Relaxed structures from a DFT study of S on Te's site at the Zn core of the 30° Shockley partial in ZnTe (F-43m)

They can include metastable forms and reference structures, such as a clean host or a free molecule. Learned potentials proposed many of the starting structures, and made any amorphous part.

The defect in the dipole's cell (STe287Zn288), relaxed in r2SCAN:
576
Lattice="23.1802 -21.2111 1.0321 21.8721 21.2111 -1.1864 0 0 17.2967" pbc="T T T"
Te 11.875 10.112 -0.563
Zn 14.383 10.986 -0.451
Zn 29.392 11.073 -0.529
Te 29.393 13.693 -0.493
Te 16.931 6.586 -0.387
Zn 26.941 7.523 -0.414
Te 19.411 10.125 -0.381
Te 26.913 10.154 -0.432
Zn 21.908 11.017 -0.377
Te 14.41 13.658 -0.444
Te 21.921 13.664 -0.354
Zn 16.924 14.531 -0.367
Zn 24.422 14.561 -0.386
Zn 24.526 3.974 -0.258
Te 24.463 6.617 -0.347
Zn 19.425 7.471 -0.349
Te 24.459 17.205 -0.313
Zn 19.5 18.089 -0.267
Te 22.061 3.08 -0.237
Te 27.278 -0.388 -0.056
Zn 22.238 0.44 -0.067
Zn 29.637 0.761 -0.114
Zn 14.738 0.343 0.002
Te 24.966 -3.946 0.123
Zn 19.902 -3.096 0.109
Te 17.43 -3.985 0.171
Zn 27.46 -3.058 0.151
Te 30.056 -7.489 0.289
Te 32.576 -3.9 0.28
Te 15.004 -7.524 0.351
Zn 32.561 -6.601 0.376
Zn 12.475 -3.078 0.352
Zn 10.018 -6.627 0.587
Te 10.002 -4.023 0.64
Te 40.159 -4.019 0.741
Zn 35.117 -3.135 0.651
Zn 5.09 -3.091 0.808
Te 42.809 -0.462 0.899
Te 5.176 -0.443 0.929
Te 35.351 -0.446 0.949
Zn 2.731 0.456 1.028
Zn 40.351 0.452 0.955
Te 40.539 3.096 1.176
Zn 5.516 3.97 1.278
Zn 35.637 4.101 1.309
Te 35.663 6.708 1.402
Zn 33.155 0.73 1.543
Zn 8.107 7.462 1.486
Te 10.691 2.973 1.568
Te 33.116 3.289 1.563
Zn 28.337 3.944 1.632
Zn 30.653 7.587 1.601
Te 30.652 10.2 1.616
Zn 13.175 3.897 1.723
Te 13.153 6.572 1.677
Te 28.219 6.591 1.711
Te 15.649 10.119 1.723
Zn 25.659 11.035 1.738
Zn 28.156 14.583 1.684
Te 20.705 6.606 1.823
Zn 15.654 7.452 1.761
Zn 23.191 7.497 1.807
Te 23.167 10.14 1.783
Zn 18.151 10.999 1.777
Te 18.172 13.657 1.796
Te 25.662 13.673 1.765
Zn 20.678 14.546 1.814
Te 18.295 3.072 1.883
Te 25.848 3.094 1.879
Zn 20.775 3.958 1.908
Te 20.726 17.197 1.886
Zn 23.236 18.102 1.863
Zn 11.172 0.3 1.981
Te 23.516 -0.447 2.109
Te 30.926 -0.395 2.064
Zn 18.505 0.43 2.101
Zn 25.97 0.461 2.085
Te 16.057 -0.471 2.17
Te 26.15 -18.105 2.282
Zn 21.179 -17.211 2.308
Te 21.183 -3.974 2.279
Te 28.733 -3.959 2.34
Zn 16.17 -3.105 2.337
Zn 23.664 -3.092 2.267
Te 21.248 -14.565 2.387
Te 28.753 -14.578 2.406
Zn 23.758 -13.68 2.372
Te 23.776 -11.027 2.397
Zn 26.282 -10.154 2.418
Zn 18.781 -10.138 2.43
Te 18.754 -7.501 2.41
Te 26.272 -7.493 2.383
Zn 21.243 -6.618 2.364
Zn 28.776 -6.632 2.436
Zn 31.227 -3.082 2.375
Zn 16.298 -13.646 2.472
Te 31.3 -11.069 2.509
Te 16.285 -11.021 2.509
Zn 13.757 -6.645 2.528
Te 13.719 -4.03 2.481
Zn 33.806 -10.194 2.613
Te 33.819 -7.505 2.561
Zn 11.279 -10.144 2.674
Te 11.269 -7.529 2.719
Zn 36.34 -6.673 2.745
Te 36.389 -3.997 2.814
Zn 8.808 -3.099 2.845
Te 6.305 -4 2.945
Zn 38.926 -3.13 2.908
Te 8.86 -0.476 3.083
Te 39.082 -0.464 3.102
Zn 6.438 0.478 3.085
Zn 36.656 0.51 3.131
Zn 44.066 0.451 3.075
Te 1.471 -0.453 3.175
Zn 39.327 4.016 3.346
Te 6.776 3.107 3.445
Te 36.81 3.133 3.447
Zn 9.368 3.917 3.642
Zn 34.423 7.586 3.589
Te 9.352 6.589 3.673
Zn 31.881 4.129 3.777
Te 31.923 6.734 3.752
Zn 11.873 7.436 3.82
Te 11.879 10.122 3.765
Zn 29.393 11.069 3.793
Te 29.392 13.691 3.831
Te 14.514 3.05 3.942
Te 29.485 3.121 3.929
Te 16.937 6.595 3.942
Zn 26.951 7.488 3.887
Te 19.413 10.129 3.944
Te 26.921 10.13 3.879
Zn 14.387 10.99 3.877
Zn 21.91 11.017 3.948
Te 14.412 13.661 3.882
Zn 24.423 14.562 3.938
Zn 17.001 3.939 4.027
Zn 24.559 3.979 4.038
Te 24.466 6.616 3.968
Zn 19.431 7.476 3.978
Te 21.922 13.665 3.97
Zn 16.925 14.532 3.959
Te 24.458 17.205 4.008
Te 22.082 3.083 4.075
Zn 19.501 18.089 4.06
Zn 29.682 0.51 4.241
Te 12.357 -0.498 4.309
Te 19.787 -0.452 4.274
Te 27.247 -0.448 4.268
Zn 14.791 0.423 4.321
Zn 22.247 0.443 4.255
Te 24.941 -3.974 4.447
Zn 19.912 -3.094 4.433
Te 22.397 -18.111 4.46
Zn 24.921 -17.217 4.452
Te 24.995 -14.564 4.531
Te 22.503 -7.5 4.531
Zn 24.998 -6.627 4.535
Te 17.443 -3.987 4.498
Zn 27.43 -3.098 4.478
Te 17.512 -14.56 4.62
Zn 20.016 -13.673 4.557
Zn 27.517 -13.697 4.57
Te 20.024 -11.03 4.587
Te 27.538 -11.033 4.586
Zn 22.523 -10.149 4.558
Te 30.057 -7.499 4.613
Zn 17.496 -6.621 4.577
Te 32.573 -3.899 4.592
Zn 12.458 -3.106 4.633
Zn 30.055 -10.181 4.664
Zn 15.039 -10.143 4.686
Te 15.016 -7.52 4.68
Zn 32.56 -6.6 4.695
Te 12.539 -11.009 4.82
Zn 10.022 -6.645 4.904
Te 10.004 -4.034 4.977
Zn 35.114 -3.138 4.973
Te 40.16 -4.019 5.067
Zn 5.091 -3.093 5.126
Te 42.809 -0.462 5.227
Te 5.182 -0.445 5.237
Te 35.358 -0.448 5.27
Zn 2.735 0.456 5.344
Zn 40.352 0.453 5.281
Zn 10.046 0.3 5.406
Te 40.531 3.097 5.493
Zn 5.53 3.965 5.618
Zn 35.68 4.104 5.653
Te 35.675 6.712 5.727
Te 10.59 2.965 5.811
Zn 8.115 7.444 5.845
Zn 33.167 0.737 5.862
Te 33.172 3.294 5.922
Zn 30.661 7.591 5.931
Te 30.655 10.207 5.942
Te 13.129 6.522 6.003
Te 15.64 10.101 6.048
Zn 28.148 14.575 6.01
Zn 13.14 3.816 6.058
Zn 28.236 4.015 6.115
Te 20.713 6.605 6.145
Te 28.204 6.643 6.064
Zn 15.63 7.428 6.088
Zn 23.2 7.492 6.133
Te 23.171 10.134 6.105
Zn 18.145 10.989 6.104
Zn 25.665 11.02 6.052
Te 18.17 13.65 6.121
Te 25.66 13.659 6.085
Zn 20.677 14.542 6.139
Te 18.311 3.073 6.209
Te 25.794 3.084 6.228
Zn 20.793 3.957 6.226
Te 20.727 17.194 6.211
Zn 23.24 18.1 6.189
Te 23.512 -0.452 6.436
Te 30.967 -0.435 6.438
Zn 18.512 0.429 6.417
Zn 25.973 0.446 6.411
Te 16.063 -0.462 6.486
Te 26.158 -18.106 6.606
Zn 21.172 -17.212 6.629
Te 21.179 -3.977 6.607
Zn 16.16 -3.101 6.647
Zn 23.66 -3.098 6.594
Te 21.245 -14.567 6.71
Te 28.757 -14.583 6.737
Zn 23.754 -13.682 6.695
Te 23.773 -11.03 6.72
Zn 26.28 -10.158 6.741
Te 18.755 -7.501 6.738
Te 26.27 -7.499 6.706
Zn 21.242 -6.62 6.69
Te 28.734 -3.968 6.663
Zn 31.24 -3.114 6.711
Zn 16.307 -13.644 6.8
Te 31.301 -11.08 6.844
Te 16.291 -11.019 6.837
Zn 18.785 -10.137 6.757
Zn 13.756 -6.624 6.843
Zn 28.774 -6.637 6.757
Te 13.706 -4.009 6.798
Zn 33.802 -10.19 6.939
Te 33.816 -7.503 6.884
Zn 11.283 -10.132 7.001
Te 11.27 -7.517 7.048
Zn 36.337 -6.672 7.069
Te 36.386 -3.997 7.138
Zn 8.768 -3.064 7.148
Zn 38.924 -3.13 7.232
Te 6.287 -4.013 7.269
Te 39.084 -0.466 7.427
Zn 6.476 0.389 7.406
Zn 44.073 0.45 7.399
Te 1.48 -0.454 7.497
Te 8.871 -0.511 7.542
Zn 36.658 0.509 7.455
Zn 39.347 4.016 7.678
Te 6.761 3.054 7.781
Te 36.838 3.13 7.789
Zn 34.429 7.587 7.911
Zn 9.354 3.785 7.986
Te 9.361 6.509 8.015
Zn 31.88 4.135 8.107
Te 31.927 6.737 8.081
Zn 11.86 7.427 8.138
Te 11.872 10.115 8.087
Zn 29.396 11.073 8.119
Zn 26.938 7.519 8.236
Te 26.917 10.152 8.215
Zn 14.381 10.986 8.198
Te 14.408 13.658 8.206
Te 29.394 13.694 8.155
Te 14.505 3.013 8.269
Te 29.485 3.129 8.316
Zn 16.984 3.925 8.342
Te 16.937 6.586 8.262
Te 24.464 6.616 8.301
Zn 19.432 7.469 8.3
Te 19.416 10.123 8.267
Zn 21.914 11.012 8.271
Te 21.924 13.66 8.294
Zn 16.922 14.53 8.282
Zn 24.427 14.553 8.261
Te 24.46 17.199 8.335
Te 22.066 3.079 8.412
Zn 24.533 3.977 8.387
Zn 19.499 18.089 8.382
Te 12.342 -0.546 8.505
Te 19.777 -0.452 8.601
Te 27.246 -0.455 8.595
Zn 22.241 0.437 8.581
Zn 29.672 0.512 8.575
Zn 14.74 0.345 8.65
Te 22.393 -18.111 8.782
Zn 24.917 -17.219 8.771
Te 17.431 -3.98 8.819
Te 24.942 -3.977 8.771
Zn 19.903 -3.094 8.758
Zn 27.433 -3.107 8.8
Te 17.519 -14.56 8.947
Te 24.991 -14.565 8.853
Zn 20.021 -13.672 8.883
Zn 27.51 -13.694 8.891
Te 20.027 -11.03 8.913
Te 27.535 -11.031 8.909
Zn 22.526 -10.15 8.883
Te 22.505 -7.502 8.856
Te 30.054 -7.494 8.938
Zn 17.492 -6.615 8.901
Zn 25 -6.63 8.859
Te 32.576 -3.911 8.929
Zn 30.05 -10.17 8.984
Zn 15.039 -10.135 9.008
Te 15.011 -7.511 8.999
Zn 32.561 -6.608 9.025
Zn 12.477 -3.075 9
Te 12.541 -11.007 9.143
Zn 10.019 -6.624 9.235
Te 10.004 -4.021 9.288
Zn 35.115 -3.139 9.298
Te 40.157 -4.019 9.391
Zn 5.091 -3.093 9.456
Te 42.81 -0.463 9.549
Te 5.176 -0.445 9.577
Te 35.355 -0.448 9.593
Zn 40.352 0.453 9.606
Zn 2.731 0.455 9.676
Te 40.537 3.097 9.829
Zn 5.515 3.97 9.926
Zn 35.683 4.104 9.982
Te 35.674 6.713 10.053
Zn 8.106 7.463 10.135
Zn 33.166 0.737 10.192
Te 10.693 2.974 10.216
Te 33.173 3.294 10.253
Te 13.154 6.574 10.324
Zn 30.661 7.591 10.261
Te 30.655 10.206 10.268
Zn 28.157 14.582 10.333
Zn 13.177 3.898 10.37
Te 28.203 6.644 10.399
Zn 15.655 7.453 10.408
Te 15.649 10.119 10.37
Te 23.172 10.136 10.434
Zn 18.153 10.998 10.424
Zn 25.665 11.027 10.393
Te 18.172 13.656 10.443
Te 25.666 13.668 10.415
Te 18.305 3.073 10.536
Zn 28.239 4.017 10.504
Te 20.711 6.604 10.474
Zn 23.198 7.493 10.463
Zn 20.679 14.544 10.46
Te 20.726 17.195 10.533
Zn 23.237 18.1 10.509
Zn 11.173 0.301 10.63
Te 25.797 3.083 10.564
Zn 20.79 3.956 10.565
Zn 25.973 0.445 10.738
Te 16.059 -0.468 10.819
Te 23.512 -0.453 10.759
Te 30.965 -0.433 10.769
Zn 18.507 0.431 10.75
Te 26.149 -18.106 10.93
Te 21.178 -3.977 10.928
Zn 23.659 -3.098 10.916
Zn 21.177 -17.212 10.959
Te 21.247 -14.567 11.037
Zn 23.757 -13.683 11.021
Te 23.775 -11.031 11.046
Te 26.27 -7.5 11.032
Zn 21.242 -6.62 11.013
Te 28.733 -3.969 10.99
Zn 16.172 -3.103 10.987
Zn 31.237 -3.11 11.039
Te 28.752 -14.578 11.054
Zn 16.306 -13.642 11.123
Zn 26.281 -10.159 11.067
Zn 18.785 -10.136 11.08
Te 18.754 -7.5 11.059
Zn 28.774 -6.639 11.085
Te 13.72 -4.026 11.13
Te 31.299 -11.068 11.159
Te 16.29 -11.017 11.158
Te 33.815 -7.5 11.216
Zn 13.759 -6.641 11.177
Zn 33.804 -10.19 11.264
Zn 11.282 -10.137 11.325
Te 11.27 -7.522 11.369
Zn 36.337 -6.672 11.395
Te 36.384 -3.996 11.465
Zn 8.809 -3.1 11.494
Te 6.306 -4 11.594
Zn 38.923 -3.129 11.558
Te 8.861 -0.475 11.731
Zn 6.438 0.478 11.733
Zn 44.067 0.451 11.725
Te 1.471 -0.454 11.823
Te 39.081 -0.464 11.752
Zn 36.654 0.512 11.779
Zn 39.335 4.016 12.007
Te 6.776 3.107 12.092
Te 36.822 3.131 12.128
Zn 34.422 7.586 12.235
Zn 9.368 3.917 12.289
Te 9.353 6.59 12.321
Zn 31.885 4.128 12.44
Te 31.922 6.733 12.409
Te 11.879 10.124 12.414
Zn 29.393 11.07 12.445
Zn 11.873 7.437 12.467
Te 26.919 10.137 12.55
Zn 14.387 10.991 12.524
Te 14.412 13.662 12.53
Te 29.392 13.692 12.482
Te 14.515 3.051 12.589
Te 16.937 6.595 12.589
Te 24.466 6.615 12.632
Zn 19.432 7.476 12.626
Zn 26.947 7.496 12.58
Te 19.414 10.129 12.592
Zn 21.911 11.017 12.596
Te 21.922 13.664 12.617
Zn 16.926 14.532 12.607
Zn 24.423 14.562 12.585
Te 22.088 3.084 12.746
Te 29.489 3.133 12.706
Zn 17.002 3.939 12.674
Zn 24.567 3.978 12.736
Te 24.459 17.205 12.655
Zn 19.501 18.089 12.707
Te 19.787 -0.452 12.924
Te 27.245 -0.449 12.923
Zn 22.247 0.443 12.905
Zn 29.675 0.517 12.905
Te 12.358 -0.497 12.959
Zn 14.792 0.423 12.969
Te 22.398 -18.111 13.11
Zn 24.922 -17.217 13.1
Te 17.443 -3.987 13.148
Te 24.941 -3.974 13.095
Zn 19.913 -3.094 13.084
Zn 27.43 -3.098 13.122
Te 24.996 -14.563 13.18
Zn 20.018 -13.672 13.208
Zn 27.518 -13.696 13.219
Te 20.024 -11.029 13.237
Te 27.538 -11.032 13.236
Zn 22.524 -10.148 13.207
Te 22.503 -7.5 13.18
Zn 17.497 -6.621 13.226
Zn 24.999 -6.626 13.183
Te 17.514 -14.559 13.273
Zn 30.055 -10.179 13.315
Zn 15.039 -10.143 13.334
Te 15.016 -7.52 13.329
Te 30.056 -7.496 13.266
Te 32.565 -3.888 13.267
Zn 12.458 -3.105 13.283
Zn 32.556 -6.594 13.354
Te 12.539 -11.009 13.468
Zn 10.022 -6.644 13.556
Te 10.005 -4.033 13.627
Zn 35.111 -3.135 13.623
Te 40.16 -4.018 13.714
Zn 5.092 -3.092 13.774
Te 42.809 -0.463 13.876
Te 5.183 -0.445 13.885
Te 35.345 -0.443 13.916
Zn 40.351 0.452 13.93
Zn 2.736 0.457 13.992
Zn 10.046 0.301 14.054
Te 40.54 3.096 14.15
Zn 5.532 3.966 14.266
Zn 35.649 4.104 14.321
Te 35.666 6.709 14.377
Zn 33.159 0.753 14.5
Te 10.588 2.965 14.458
Zn 8.116 7.445 14.493
Te 33.124 3.303 14.62
Te 13.128 6.521 14.65
Zn 30.649 7.589 14.589
Te 30.652 10.202 14.593
Zn 13.138 3.815 14.704
Te 28.214 6.599 14.746
Zn 15.629 7.428 14.735
Te 15.64 10.101 14.695
Zn 25.657 11.032 14.71
Te 25.656 13.668 14.737
Zn 28.146 14.577 14.659
Te 20.708 6.606 14.796
Zn 23.193 7.496 14.789
Te 23.166 10.138 14.756
Zn 18.144 10.99 14.75
Te 18.17 13.65 14.768
Zn 20.677 14.543 14.785
Zn 23.24 18.102 14.835
Te 18.304 3.072 14.86
Te 25.852 3.092 14.92
Zn 20.782 3.959 14.881
Te 20.728 17.195 14.858
Zn 28.34 3.955 14.992
Te 16.062 -0.464 15.135
Te 23.513 -0.447 15.085
Te 30.949 -0.372 15.126
Zn 18.51 0.429 15.066
Zn 25.968 0.456 15.065
Zn 23.665 -3.092 15.243
Te 26.16 -18.106 15.254
Zn 21.179 -17.21 15.281
Zn 23.757 -13.679 15.344
Zn 21.243 -6.618 15.339
Te 21.184 -3.974 15.257
Te 28.735 -3.953 15.312
Zn 16.159 -3.103 15.297
Te 21.248 -14.565 15.36
Te 28.758 -14.582 15.386
Zn 16.301 -13.647 15.45
Te 23.776 -11.026 15.369
Zn 26.282 -10.151 15.39
Zn 18.783 -10.137 15.406
Te 18.755 -7.501 15.387
Te 26.273 -7.49 15.356
Zn 28.776 -6.626 15.408
Te 13.704 -4.012 15.447
Zn 31.228 -3.071 15.381
Te 31.302 -11.078 15.494
Te 16.287 -11.022 15.486
Te 33.818 -7.501 15.535
Zn 13.755 -6.628 15.492
Zn 33.804 -10.189 15.589
Zn 11.279 -10.138 15.65
Te 11.269 -7.522 15.698
Zn 36.339 -6.67 15.718
Te 36.386 -3.994 15.787
Zn 8.768 -3.063 15.797
Te 6.287 -4.011 15.917
Zn 38.925 -3.129 15.88
Zn 44.074 0.45 16.047
Te 1.481 -0.452 16.145
Te 39.078 -0.465 16.075
Zn 6.476 0.39 16.054
Zn 36.649 0.508 16.102
Te 8.871 -0.51 16.19
Zn 39.343 4.017 16.326
Te 6.761 3.055 16.429
Te 36.833 3.128 16.438
Zn 9.354 3.785 16.635
Zn 34.393 7.549 16.56
Te 9.362 6.508 16.663
Te 31.885 6.673 16.729
Zn 31.66 4.057 16.779
Zn 11.861 7.424 16.785
Te 14.498 3.011 16.917
S 29.496 3.137 16.967
Zn 16.975 3.926 16.989
Te 12.341 -0.55 17.153
Te 19.776 -0.453 17.25
Te 22.398 -18.111 17.432
Zn 24.922 -17.217 17.42
Te 24.993 -14.563 17.502
Zn 20.021 -13.669 17.531
Zn 27.512 -13.691 17.54
Zn 22.53 -10.14 17.531
Te 22.515 -7.489 17.504
Zn 17.486 -6.622 17.549
Zn 25.011 -6.606 17.507
Te 17.517 -14.559 17.595
Te 20.03 -11.026 17.561
Te 27.537 -11.028 17.558
Zn 30.051 -10.167 17.633
Zn 15.023 -10.151 17.657
Te 12.523 -11.037 17.79
